* an O vacancy in amorphous In-Ga oxide (In:Ga = 1:5), 180-atom sample no. 2: HISS (remark: a learned potential made the glass; not checked against measurements) long-range migration barrier from the deepest site (charge +2) 1.55 eV
* an O vacancy in amorphous Ga-Zn oxide (Ga:Zn = 1:5), 150-atom sample no. 3: r²SCAN (remark: a learned potential made the glass; not checked against measurements) long-range migration barrier from the deepest site (charge +2) 1.61 eV
* interstitial hydrogen in amorphous indium gallium zinc oxide (In:Ga:Zn = 1:1:2), sample #8, 162 atoms: HSE (remark: a learned potential made the glass; the activation energy is too high, to judge by measurements) long-range migration barrier from the deepest site (charge +1) 1.12 eV
* V_O in amorphous In-Zn-O (In:Zn = 2:1 at. ratio), sample #6, 168 atoms: HSE06 (relaxed in HSE06) (remark: a learned potential made the glass; not checked against measurements) long-range migration barrier from the deepest site (charge +2) 0.92 eV
* interstitial hydrogen in amorphous indium gallium zinc oxide (In:Ga:Zn = 3:1:1), sample #1, 168 atoms: HSE (remark: a learned potential made the glass; the activation energy is too high, to judge by measurements) long-range migration barrier from the deepest site (charge +1) 1.30 eV
* interstitial H in amorphous Ga-Zn oxide (Ga:Zn = 5:1), 174-atom sample no. 2: HSE (remark: a learned potential made the glass; the activation energy is too high, to judge by measurements) long-range migration barrier from the deepest site (charge +1) 0.94 eV
* V_O in amorphous Ga-Zn-O (Ga:Zn = 1:1 at. ratio), sample #6, 162 atoms: DD-PBE0 (remark: a learned potential made the glass; not checked against measurements) long-range migration barrier from the deepest site (charge +2) 1.64 eV
* missing oxygen atom in an amorphous InGaZnO₄ network quenched at 3 K/ps, sample #8, 168 atoms: r²SCAN (remark: a learned potential made the glass; not checked against measurements; corrected for the glass's own relaxation) long-range migration barrier from the deepest site (charge +2) 1.69 eV
* V_O in amorphous In-Zn-O (In:Zn = 1:3 at. ratio), sample #3, 153 atoms: HSE06 (relaxed in HSE06) (remark: a learned potential made the glass; not checked against measurements; the highest saddle's energy is only estimated) long-range migration barrier from the deepest site (charge +2) 1.66 eV
* V_O in amorphous Ga-Zn-O (Ga:Zn = 1:2 at. ratio), sample #2, 156 atoms: HSE (remark: a learned potential made the glass; not checked against measurements; corrected for the glass's own relaxation) long-range migration barrier from the deepest site (charge +2) 1.80 eV
* an O vacancy in amorphous In-Ga-Zn oxide (In:Ga:Zn = 3:2:1), 174-atom sample no. 3: r²SCAN (remark: a learned potential made the glass; not checked against measurements; corrected for the glass's own relaxation) long-range migration barrier from the deepest site (charge +2) 1.01 eV
* hydrogen interstitial defect in a-In-Zn-O, In/Zn = 1/2, sample #4, 156 atoms: DD-PBE0 (remark: a learned potential made the glass; the activation energy is too high, to judge by measurements) long-range migration barrier from the deepest site (charge +1) 1.20 eV
* interstitial hydrogen in amorphous indium gallium zinc oxide (In:Ga:Zn = 4:2:3), sample #3, 168 atoms: DD-PBE0 (remark: a learned potential made the glass; the activation energy is too high, to judge by measurements; corrected for the glass's own relaxation) long-range migration barrier from the deepest site (charge +1) 1.46 eV
* interstitial H in amorphous In-Sn-Zn oxide (In:Sn:Zn = 3:1:2), 145-atom sample no. 1: HISS (remark: a learned potential made the glass; the activation energy is too high, to judge by measurements) long-range migration barrier from the deepest site (charge +1) 1.27 eV
* interstitial H in amorphous In-Ga-Zn oxide (In:Ga:Zn = 1:1:4), 156-atom sample no. 3: HISS (remark: a learned potential made the glass; the activation energy is too high, to judge by measurements) long-range migration barrier from the deepest site (charge +1) 1.37 eV
* interstitial hydrogen in amorphous indium gallium tin oxide (In:Ga:Sn = 4:1:1), sample #1, 155 atoms: HSE (remark: a learned potential made the glass; the activation energy is too high, to judge by measurements) long-range migration barrier from the deepest site (charge +1) 1.47 eV
* V_O in amorphous In-Ga-Zn-O (In:Ga:Zn = 1:4:1 at. ratio), sample #4, 174 atoms: HISS (remark: a learned potential made the glass; not checked against measurements) long-range migration barrier from the deepest site (charge +2) 1.49 eV
* hydrogen interstitial defect in a-In-Ga-O, In/Ga = 2/1, sample #1, 180 atoms: HSE06 (relaxed in HSE06) (remark: a learned potential made the glass; the activation energy is too high, to judge by measurements) long-range migration barrier from the deepest site (charge +1) 1.33 eV
* V_O in amorphous In-Ga-Zn-O (In:Ga:Zn = 2:1:3 at. ratio), sample #5, 162 atoms: r²SCAN (remark: a learned potential made the glass; not checked against measurements) long-range migration barrier from the deepest site (charge +2) 1.41 eV
* interstitial hydrogen in amorphous indium gallium zinc oxide (In:Ga:Zn = 4:1:1), sample #2, 174 atoms: HISS (remark: a learned potential made the glass; the activation energy is too high, to judge by measurements; the highest saddle's energy is only estimated) long-range migration barrier from the deepest site (charge +1) 1.41 eV
* hydrogen interstitial defect in a-In-Ga-O, In/Ga = 3/1, sample #4, 180 atoms: HSE (remark: a learned potential made the glass; the activation energy is too high, to judge by measurements) long-range migration barrier from the deepest site (charge +1) 1.14 eV
* interstitial H in amorphous In2O3, 180-atom sample no. 3: DD-PBE0 (remark: a learned potential made the glass; the activation energy is too high, to judge by measurements) long-range migration barrier from the deepest site (charge +1) 1.42 eV
* V_O defect in amorphous Ga₂O₃, sample #5, 180 atoms: r²SCAN (remark: a learned potential made the glass; not checked against measurements) long-range migration barrier from the deepest site (charge +2) 2.00 eV
* interstitial hydrogen in amorphous indium gallium zinc oxide (In:Ga:Zn = 5:1:6), sample #4, 162 atoms: HSE (remark: a learned potential made the glass; the activation energy is too high, to judge by measurements) long-range migration barrier from the deepest site (charge +1) 1.05 eV
* V_O in amorphous In-Ga-Zn-O (In:Ga:Zn = 2:3:1 at. ratio), sample #6, 174 atoms: HSE (remark: a learned potential made the glass; not checked against measurements; a lower path may be missing) long-range migration barrier from the deepest site (charge +2) 1.75 eV
* an O vacancy in amorphous In-Ga-Zn oxide (In:Ga:Zn = 5:1:3), 168-atom sample no. 2: DD-PBE0 (remark: a learned potential made the glass; not checked against measurements; the highest saddle's energy is only estimated; corrected for the glass's own relaxation) long-range migration barrier from the deepest site (charge +2) 1.29 eV
* hydrogen interstitial defect in a-Ga-Zn-O, Ga/Zn = 2/1, sample #1, 168 atoms: DD-PBE0 (remark: a learned potential made the glass; the activation energy is too high, to judge by measurements) long-range migration barrier from the deepest site (charge +1) 1.52 eV
* V_O in amorphous In-Ga-Zn-O (In:Ga:Zn = 2:1:1 at. ratio), sample #2, 171 atoms: HSE (remark: a learned potential made the glass; not checked against measurements; corrected for the glass's own relaxation) long-range migration barrier from the deepest site (charge +2) 1.06 eV
* V_O in amorphous In-Ga-Zn-O (In:Ga:Zn = 1:3:2 at. ratio), sample #4, 168 atoms: HSE (remark: a learned potential made the glass; not checked against measurements; corrected for the glass's own relaxation) long-range migration barrier from the deepest site (charge +2) 1.56 eV
* V_O in amorphous In-Ga-Zn-O (In:Ga:Zn = 10:1:1 at. ratio), sample #4, 177 atoms: r²SCAN (remark: a learned potential made the glass; not checked against measurements; a lower path may be missing) long-range migration barrier from the deepest site (charge +2) 1.26 eV
* interstitial H in amorphous In-Ga-Zn oxide (In:Ga:Zn = 2:2:1), 168-atom sample no. 8: HSE (remark: a learned potential made the glass; the activation energy is too high, to judge by measurements) long-range migration barrier from the deepest site (charge +1) 1.28 eV
* interstitial hydrogen in amorphous indium gallium zinc oxide (In:Ga:Zn = 2:1:2), sample #5, 161 atoms: HSE06 (relaxed in HSE06) (remark: a learned potential made the glass; the activation energy is too high, to judge by measurements) long-range migration barrier from the deepest site (charge +1) 1.44 eV